Calculated properties

tantalum ditelluride (space group Fmm2); r²SCAN+rVV10; net magnetic moment μ: 0.00 μ_B/atom
RbLi6OsO6 (space group R-3m); DFT (r2SCAN); net magnetic moment μ: 0.00 μ_B/atom